First-principles data

MACE-MPA-0 (machine-learned potential) gives Y6As2P3Te (C2/m) (on the lattice of La6As2P3Te) a GH of 31.81 GPa, an aggregate Young's modulus Y (VRH) of 71.27 GPa, a Poisson's ratio from the Hill-averaged bulk and shear moduli of 0.120, a longitudinal wave velocity of the polycrystalline aggregate of 4.161 km/s, a polycrystalline shear wave velocity of 2.735 km/s and a Debye temperature ΘD from the average sound velocity of 288.9 K.

PET-OMat-S (machine-learned potential) predicts that tetragonal Ir2NpSi2 (P4/nmm) (remark: not the ground state; without LO-TO splitting) has a highest optical phonon frequency at Γ of 439 cm-1.

r2SCAN predicts that tetragonal Bi2Sr4S (I4/mmm) has a me* of 0.10 mₑ.

HSE06 gives orthorhombic TaLu2YO7 (Cmcm) a volume per atom of 12.8 Å3/atom.

PBEsol predicts that tetragonal Au2Pt9Mn (P4/mmm) (+1.5% biaxial strain in the (100) plane, other dimensions held) has a net magnetization of 0.38 μB per atom.

SevenNet-0 (machine-learned potential) predicts that rhombohedral Pb3Ge2O7 (R-3c) (remark: without LO-TO splitting) has a highest optical phonon frequency at Γ of 746 cm-1.

r2SCAN predicts that monoclinic V2MgP2O10 (C2/m) (-1% uniaxial strain along [010]) has a computed electronic band gap of 1.35 eV.

PBEsol gives orthorhombic Mn4Sc2SiGeC2 (Amm2) (+6.75% shear strain between [100] and [001]) a net magnetization of 0.44 μB per atom.

HSE06 gives hexagonal InPt2 (P63/mmc) (+2% biaxial strain in the (0001) plane) a volume per atom of 17.3 Å3/atom.

PET-OMat-S (machine-learned potential) predicts that rhombohedral AlGa4N2P3 (R3m) (remark: without LO-TO splitting) has a highest optical phonon frequency at Γ of 597 cm-1.

PBEsol predicts that tetragonal GaAg8 (I4/mmm) has a frequency of the lowest Γ-point optical mode (negative values denote imaginary frequencies) of 82.67 cm-1.

HSE06 gives Sn2GePb (P-6m2) (+0.8% biaxial strain in the (10-10) plane) a computed electronic band gap of 0.00 eV.

optB86b-vdW gives C5FeO5 (C2/c) a me* of 4.58 mₑ.

WC gives trigonal silver aluminum disulfide (P3m1) (-0.5% uniaxial strain along [11-20]) a strain-induced change in total energy of 0.147 meV atom⁻¹ and a σ (uniaxial, tension positive) of -0.517 GPa.

HSE06 predicts that RuN2 (Pnnm) has a computed electronic band gap of 0.00 eV.

r²SCAN+rVV10 predicts that monoclinic In2Ag6Cu3 (C2/m) (on the lattice of Au3Ag6In2) has an electronic DOS in a window of about ±0.4 eV centered on the Fermi energy of 0.284 states/eV per atom.

rVV10 predicts that triclinic C4H5N3O5 (P-1) (-3.6% biaxial strain in the (001) plane, other dimensions held) has a strain-induced change in total energy of 5.687 meV atom⁻¹ and a mean in-plane stress (negative in compression) of -3.007 GPa.

HISS predicts that RuCu3Al3 (R3m) has an electronic DOS in a window of about ±0.2 eV centered on the Fermi energy of 0.305 states/eV per atom.

r2SCAN gives orthorhombic GaCu3Ti2 (Cmmm) (remark: doubtful) a frequency of the lowest Γ-point optical mode (negative values denote imaginary frequencies) of 116.0 cm-1.

PBEsol gives a sheet of CdSn5O6 (+1.6% biaxial strain in its plane) a computed electronic band gap of 1.72 eV.

optPBE-vdW predicts that tetragonal CuRh (I41/amd) has an elastic stiffness coefficient c13 of 154.6 GPa, an elastic stiffness coefficient c33 of 260.2 GPa, an elastic stiffness coefficient c44 of 95.20 GPa, a Poisson's ratio from the Hill-averaged bulk and shear moduli of 0.341, a longitudinal wave velocity of the polycrystalline aggregate of 5.120 km/s and a polycrystalline shear wave velocity of 2.517 km/s.

PBEsol predicts that AgBGeS4 (I-4) has a hole effective mass (harmonic mean over directions) of 1.908 mₑ and a median ħω of optical transitions of 4.952 eV.

GW (G₀W₀@PBEsol) gives monoclinic gold trichloride (P21/c) (at 1.5 GPa) a computed minimum direct band gap of 2.724 eV.

HSE06 predicts that rhombohedral TlAgNa2F6 (R3) (at 2.5 GPa) has a length of lattice vector a of 5.806 angstrom, a c of 15.05 angstrom, a calculated density of 5.356 g/cm^3, an avg. NN distance rNN of 2.195 angstrom, a shortest Tl–X distance (X in the first shell) of 2.140 angstrom and a longest Tl–X distance (X = first-shell neighbor) of 2.191 angstrom.

PET-MAD-S 1.6 (machine-learned potential) predicts that trigonal Ga2AlIn3P3Sb3 (P31m) (remark: without LO-TO splitting) has a highest optical phonon frequency at Γ of 403 cm-1.

PET-OMAD-S (machine-learned potential) gives monoclinic GaB5N3As3 (Cm) a compression modulus of 95 GPa.

SG4 predicts that tetragonal AlZn2NaSe4 (I-42m) has a Debye temperature ΘD from the average sound velocity of 218.0 K.

r2SCAN gives B2 WMo (Pm-3m) (+1% biaxial strain in the (001) plane) a frequency of the lowest Γ-point optical mode (negative values denote imaginary frequencies) of 180.9 cm-1.

PBEsol gives monoclinic BiIn2Sb (P21/m) a shortest Sb–X distance (X in the first shell) of 3.024 angstrom and a longest Sb–X distance (X = first-shell neighbor) of 3.034 angstrom.

PBEsol predicts that cubic AlAu2Li (Fm-3m) (on the lattice of ZrAu2Al) has a compression modulus of 42 GPa.

PBEsol gives rhombohedral VAuS2 (R-3m) (at 15 GPa) an electronic DOS in a window of about ±0.2 eV centered on the Fermi energy of 0.358 states/eV per atom and an avg. Fermi velocity vF of 4.120 10⁵ m/s.

PBEsol predicts that cubic Ni7Mn (Im-3m) has an E_f of 0.07 eV/atom.